According to ωB97M-V with measured sublimation enthalpies and rev-vdW-DF2's formation energy of the solid, the reaction Ru(acac)3(g) + 2 AlH(CH3)2(g) → RuAl(s) + AlH2(acac)(g) + 2 CHCCCH(g) + 4 CO(g) + 7 H2(g) + 2 CH4(g) (acac: acetylacetonate) (remark: this method missed its lab check) has a ΔH_298K for the reaction of 8.49 eV.
According to transition-state theory on r²SCAN+rVV10, one N2 molecule in LaAlO3 in the amorphous state (remark: not checked against measurements; a learned potential made the glass; uncertain by an order of magnitude or more; a real film may be far more permeable; in some cells a lower path may be missing, or the gas only turns or shifts at the saddle, or one of the path's saddles is unconfirmed, so the barrier may be too low, or what the saddle joins is unconfirmed, or the barrier is only a lower bound for its path, or the top is approximate, as no saddle converged) has a base-10 logarithm of the dilute-gas permeability P in mol/(m s Pa) at 25 °C, median across 5 cells of -64.5, a base-10 logarithm of the dilute-gas permeability P in mol/(m s Pa) at 200 °C, median across 5 cells of -46.2 and a base-10 logarithm of the dilute-gas permeability P in mol/(m s Pa) at 400 °C, median across 5 cells of -36.9.
At the B3LYP-D4/C-PCM level, the second transition state of F⁻ attack on the WO3 model cluster WO2(OH)-OWO2OH in aqueous solution (W–O cleavage pathway) (6 further explicit waters, etchant at 1 mol/L, a path on which the metal first binds the new group; at this point: W-O breaks) shows a W–O(leaving group) distance of 3.073 angstrom and an imaginary frequency magnitude of 72 cm^-1.
According to DD-PBE0 on HSE06 geometries, Si_Al in theta-aluminum(III) oxide (charge 0, spin 1/2, on the Al site with 4 O at a mean 1.77 Å, about C1 symmetry, nucleus: O with 1 Si at 1.70 Å and 2 Al at 1.82 to 1.83 Å, 1.7 Å from the atom with the most spin) (remark: this charge is never the stable one) has a ¹⁷O isotropic hyperfine coupling constant of -171 MHz, an A_dip(¹⁷O) (A∥ = A_iso + 2A_dip) of -15.0 MHz, an eQV_zz/h at the ¹⁷O nucleus of 3.76 MHz and a N↑ − N↓ in the atom's Voronoi cell of 0.106 electrons.
According to DD-PBE0 on HSE06 geometries, the H_i-La_Zr complex in monoclinic zirconium(IV) oxide (charge +1, spin 1/2, about C1 symmetry, nucleus: O with 3 Zr at 2.15 to 2.25 Å and 1 La at 2.41 Å, 4.48 Å from the atom with the most spin) (remark: a lower, rearranged state exists) has a ¹⁷O isotropic hyperfine coupling constant of -3.08 MHz, an A_dip(¹⁷O) (A∥ = A_iso + 2A_dip) of -2.12 MHz, an eQV_zz/h at the ¹⁷O nucleus of 0.88 MHz and a N↑ − N↓ in the atom's Voronoi cell of 0.012 electrons.
According to r²SCAN, interstitial Li at the C core of the vacancy-type Frank partial dislocation in SiC (carborundum) (P63mc, hexagonal) (4H polytype, Burgers vector 1/4[0001], line along ⟨11-20⟩, fault plane (0001), lowest core structure found, one defect per 12.3 Å of line) (remark: this method missed its lab check in Si) has an Eb to the dislocation (Eb > 0 attractive), EF − E_VBM = 0.57 eV of 1.27 eV and an Eb to the dislocation (Eb > 0 attractive), EF − E_VBM = 1.74 eV of 2.16 eV.
At the HSE06 on r²SCAN+rVV10 geometries level, wurtzite AlN with Li on 8.33% of the cation sites and Ta on 8.33% of the cation sites (stress-free, one quasi-random Al40Li4Ta4N48 cell, uniform polarization reversal through the layered hexagonal structure) shows a calculated E_gap (at the transition state) of 1.98 eV.
According to HISS, the V_N-Al_Si complex in β-trisilicon tetranitride (on the N site with 3 Si neighbours at a mean 1.74 Å, net spin 1 μB at charge -1 and 0 μB at charge -2) (remark: the pair isn't bound at some charges) has a total mass-weighted distortion ΔQ (-1/-2) of 1.54 amu^½ Å and a largest single-atom relaxation between charge states -1 and -2 of 0.20 angstrom.
At the r²SCAN on r²SCAN+rVV10 geometries level, intact adsorbed Hf(NMe2)4 on bare hexagonal La2O3(0001) surface (coverage 0.83 per nm²) shows a vacuum-level shift upon adsorption (vs. the adsorbate-free surface) of -0.02 eV.
At the RPBE level, Cl diffusion along the Σ7 (111) twist grain boundary in fcc Cu (remark: the same calculation in r2SCAN missed its lab check) shows a Q ∥ [3-2-1] (incl. any defect formation) of 1.17 eV, a Q ∥ [14-5] (incl. any defect formation) of 1.17 eV, an activation energy in the easiest direction minus the bulk value of -0.07 eV and an activation energy of the triple product sδD_gb minus that of bulk diffusion (easiest direction) of -0.57 eV.
According to transition-state theory with Eckart tunneling on PW6B95-D3(BJ)//ωB97X-D3(BJ), the gas-phase reaction SiHCl2OH + H2O → SiCl2(OH)2 + H2 (remark: the same calculation in ωB97M-V missed its lab check on rates) has a log10(k∞/cm³ molecule⁻¹ s⁻¹) at 100 °C of -32.0, a log10(k∞/cm³ molecule⁻¹ s⁻¹) at 200 °C of -28.3, a log10(k∞/cm³ molecule⁻¹ s⁻¹) at 300 °C of -25.8 and a log10(k∞/cm³ molecule⁻¹ s⁻¹) at 400 °C of -24.0.
At the HSE level, In in place of Si near the interface of amorphous SiO2 atop amorphous InGaZnO4 in model 2 (5.7 Å into the amorphous SiO2 from interface 1, at a site bonded to 4 O, Fermi level at the VBM of amorphous InGaZnO4, against tetragonal In and Si) (remark: one site in one model; a hybrid's energy for a metal is a doubtful reference; not checked against measurements) shows an E_form(q = +1) of 7.13 eV, an E_form(q = 0) of 7.25 eV and an E_form(q = -1) of 7.71 eV.